DFT (PBEsol) gives the (1 0 0) NiPtSi$_{2}$ surface (Pmn2$_{1}$) (3.5 Å thick film) (remark: doubtful: it includes the strain energy of another functional's geometry) a surface energy σ of 1.85 J/m².
rigid-ion Morse (force field) gives the (1 1 0) rock salt OSr surface (9.1 Å thick film) a surface energy σ of 1.09 J/m².
AM05 predicts that the (10-10) CuNiSb$_{2}$ surface (P-3m1) (10.5 Å thick film) has a surface energy σ of 0.95 J/m².
MACE-MPA-0 (machine-learned potential) gives the (0 1 0) monoclinic Fe$_{3}$Se$_{4}$ surface (6.8 Å thick film) a surface energy σ of 0.48 J/m².
r2SCAN meta-GGA gives the (1 1 0) B$_{2}$CoFe$_{2}$Ni surface (Fmm2) (7.1 Å thick film) (remark: doubtful: it includes the strain energy of another functional's geometry) a surface energy σ of 2.44 J/m².
DFT (PBE) predicts that the (10-10) surface of AlCu (R-3m) (4.8 Å film) has a surface energy σ of 0.99 J/m².
PW91 predicts that the (1 1 0) CNTi$_{2}$ surface (P4/mmm) (4.2 Å thick film) has a surface energy σ of 1.66 J/m².
r2SCAN meta-GGA predicts that the (11-20) surface of MoRu (P-6m2) (4.1 Å film) has a surface energy σ of 2.76 J/m².